Computed values

r²SCAN+rVV10 gives Mg adatom on clean anatase-TiO2(101), single-adatom limit (remark: this method missed its lab check on metal adatoms; the program warned about an electronic state; one such structure, met by chance) an adsorption energy from the free atom, once it has entered or rearranged the surface of -3.487 eV. r²SCAN on r²SCAN+rVV10 geometries predicts that an O atom (in C4H13N2O3Si; bonded to 2 O) of the adsorbed product of the step O-SiH(NMe2)2* + O3 → O-SiH(NMe2)(NMeCH2-OOOH)* (earlier: SiH(NMe2)3 binds at O-H and loses NMe2 as HNMe2) on α-cristobalite SiO2(101) surface with 4.9 single silanol groups per nm² (coverage 0.61 per nm²) (remark: the product may have lower forms; less sure, as electrons probably drifted into a level that the hole pulls down) has an atoms-in-molecules (AIM) charge on O with the core vacancy present and its charge counted of 0.02 e and a Bader electrons gained by the adsorbate upon core-hole creation (overestimates the charge transfer) of 0.11. rev-vdW-DF2 gives the band of the Hf-Cl stretch of Cl bonded to Hf (mixed with the Hf-O stretch of OH bonded to two Hf; one mode per cell) at the reacting site before the step O-H* + (O)2HfCl2* → (O)3HfCl* + HCl (earlier: HfCl4 binds at O-H and loses Cl as HCl, then the grafted group loses Cl as HCl to another O-H; one surface proton had also moved) on hydroxylated monoclinic HfO2(001), with 7.6 bridging OH per nm² (1.1 nm² cell) (remark: not checked against measurements; less sure, as it couples to atoms that were held) an IR intensity per cell with the field normal to the surface of 17 km/mol. r2SCAN gives a freestanding 1.68 nm (10-10) film of Pd2Si (space group P-62m) (21 atomic layers, both faces Pd-terminated and cut 0.34 Å above the next Si layer, 300 K, current along [0001], by projection on atomic spheres) a relative contribution of atomic layer 1 from the top (palladium) to the ballistic conductance of 5.9 %, a relative contribution of atomic layer 2 from the top (silicon) to the ballistic conductance of 2.4 %, a relative contribution of atomic layer 3 from the top (palladium) to the ballistic conductance of 4.9 %, a layer-resolved ballistic conductance fraction (layer 4 from the top, mixed Pd–Si plane) of 10.6 %, a relative contribution of atomic layer 5 from the top (palladium) to the ballistic conductance of 4.3 % and a relative contribution of atomic layer 6 from the top (silicon) to the ballistic conductance of 1.8 %. r²SCAN+rVV10 gives the reaction Si-CH3 + CH3OH → Si-OCH3 + CH4 of one molecule with one Si-CH3 bond in porous OSG low-k dielectric (SiCOH) with Si:CH3 = 3:2 (represented by Si27C18O45H54) (at one 1.84 Å bond picked for a low transition state, with the attacked Si bonded to 3 O and 1 C, and the leaving C to 3 H and 1 Si at angles of 110°, 111° and 111° to the bond, at the transition state) (remark: the glass is a bond-switching model) a Bader charge on the attacked Si atom of 3.20 e, a net Bader charge on the departing C of -0.64 e, a Bader effective charge of the O atom originating from the molecule of -1.31 e and an atoms-in-molecules (AIM) net charge of the transferred hydrogen of 0.56 e. LAK on r²SCAN geometries predicts that an In atom (bonded to 6 O; to 7 O without the defect; 2.41 Å from the defect) at an O vacancy (charge +2; the missing O was bonded to 4 In; nearest metals In at 2.1 Å, In at 2.2 Å, In at 2.4 Å, In at 2.7 Å and In at 3.2 Å) in amorphous indium-gallium oxide (2:1 In:Ga) (remark: such values missed their lab check, which had only other elements; a learned potential made the glass) has a ¹¹⁵In NQCC (C_Q) of -173 MHz. HSE06 ΔSCF on r²SCAN+rVV10 geometries gives a surface Zr atom (bonded to 6 O, and to O of the adsorbate; 1.4 Å below the adsorbate-free surface's top heavy atom; one of 3 alike) beside intact adsorbed dicobalt hexacarbonyl tert-butylacetylene on bare monoclinic ZrO2(-111) (coverage 0.75 per nm²) (remark: its lab check passed, but had no case like this; its calibration, in a metal, may not carry over; at best metastable, as a reacted form is lower; less sure, as electrons probably drifted into a level that the hole pulls down; less sure for a transition metal in a compound) a BE(Zr 3d5/2) relative to E_vac of the surface prior to adsorption (single-line experimental calibration) of 186.83 eV. rev-vdW-DF2 gives the reaction Ru(cymene)(tmm)* → Ru(cyclo[C(C(CH3)2)CHCHC(CH3)CHCH])(tmm)* + H* on Ru(0001) precovered with 7.5 NH per nm² (1.59 nm² cell, cymene: p-cymene, tmm: trimethylenemethane) (remark: this method missed its lab check on clean surfaces' barriers; the layer has a lower arrangement that the search missed) a forward activation barrier from the adsorbed reactant of 1.00 eV.